Q: What does r2SCAN give for Te_Se (site 1 of 3) in Cu₃SbSe₄ (Pmn2₁) (1 in 16)?
A: The density of states within about 0.4 eV of the Fermi level is 0.352 states/eV per atom.

Task: estimate the HSE06 result for As substituting for Cu in Cu2Al3 (P-3m1) (1 in 12) (remark: doubtful).
Answer: substitution energy 1.2 eV

Task: estimate the PBEsol result for a (010) slab of SnBiSe₃ (P2₁/m) (6.0 Å film).
Answer: work function 4.9 eV

Q: What does HSE06 give for CaPt₇Sb₂P₂ (I4/mmm)?
A: The density of states within about 0.4 eV of the Fermi level is 0.299 states/eV per atom.

Q: What does r2SCAN give for Ti8AgPdZn2 (I4/mmm)?
A: The transverse speed of sound in a polycrystal is 3.115 km/s and the elastic Debye temperature is 408.6 K.

Q: What does HSE06 give for BaNiF₄ (Cmc2₁)?
A: The net moment is 0.3 μB/atom.

Task: estimate the TASK result for a (001) film of Ca8Mg2Rh (about 13 Å thick (on the ordered crystal's own axes)).
Answer: calculated band gap 0.0 eV

Task: estimate the r2SCAN result for AcLaTl₂Se₄ (P2/m).
Answer: volume 34 Å³/atom

Q: What does LDA give for NiSn₃ (P6₃/m)?
A: The volume is 21 Å³/atom.

Task: estimate the PBEsol result for Sn₄SbAs₂ (I4̄2m).
Answer: lowest optical phonon at the zone centre (negative if imaginary) 38.95 cm⁻¹

Task: estimate the AM05 result for Ge_B (next to 3 N) in B₅N₄As (Imm2) (1 in 25).
Answer: density of states within about 0.4 eV of the Fermi level 0.048 states/eV per atom

Q: What does rVV10 give for a sheet of SnPO3F (P21/c) (2 layers)?
A: The calculated smallest direct gap is 3.421 eV.

Q: What does HSE06 give for the (100) surface of In2GaAs2Sb (I-4m2) (10.7 Å film)?
A: The calculated band gap is 1.0 eV.

Task: estimate the r2SCAN+D3(BJ) result for MgV4AlC2 (P-6m2).
Answer: density of states within about 0.2 eV of the Fermi level 0.595 states/eV per atom

Q: What does PBEsol give for NbMoAs₃ (Cm)?
A: The density of states within about 0.4 eV of the Fermi level is 0.449 states/eV per atom and the energy of mixing from Mo2As3 and Nb2As3 in the C2/m structure is 0.081 meV/atom.

Task: estimate the r2SCAN result for Lu₆IrO₁₂ (R3̄).
Answer: bulk modulus 165 GPa

Q: What does r2SCAN+SOC give for a (001) slab of Zr₃Se₄ (C2/m) (11.8 Å film) (remark: doubtful: it includes the strain energy of another functional's geometry)?
A: The surface energy is 1.3 J/m2.

Task: estimate the HSE06 result for a (112̄0) slab of CaPb₂Te₃ (P3̄m1) (11.3 Å film).
Answer: calculated band gap 1.3 eV

Task: estimate the r2SCAN result for neutral In_As (next to 4 Al) in InGa₂Al₃As₆ (Pmm2) (24-atom cell).
Answer: mean outward shift of the defect site's first shell of neighbours 0.159 Å and largest shift of a host atom 0.170 Å

Q: What does LDA give for a (100) slab of LaAu₂GaSn (P4/nmm) (6.8 Å film)?
A: The work function is 4.2 eV.

Task: estimate the HISS result for As_P (site 1 of 4) in HgGa₄P₄Se (Cm) (1 in 12).
Answer: calculated widest gap near the Fermi level 2.123 eV and calculated gap between filled and empty levels 2.123 eV

Task: estimate the r2SCAN result for a thin (112̄0)-oriented layer of BaAuGe (about 9 Å thick (on the ordered crystal's own axes)).
Answer: calculated band gap 0.0 eV

Q: What does r2SCAN give for W_Nb in Cr3Si-type Nb₃Rh (1 in 24)?
A: The lattice constant a is 5.141 Å, the mean distance from the doped site to its 14 nearest neighbours is 2.970 Å and the change in volume per atom is -0.466 %.

Q: What does SOGGA give for a (110) slab of Hf₄C₃N (P4/mmm) (4.6 Å film) (remark: doubtful: it includes the strain energy of another functional's geometry)?
A: The surface energy is 2.2 J/m2.